rhombohedral ScGaAl2O6 (R3), ε_biax = +4.5% in the (0001) plane
functional: GGA-PBE
cell volume per atom: 10.5 Å³/atom

Mn2CoNiSb2 (R3m)
functional: PW91
remark: doubtful: it includes the strain energy of another functional's geometry
E_form: -0.06 eV per atom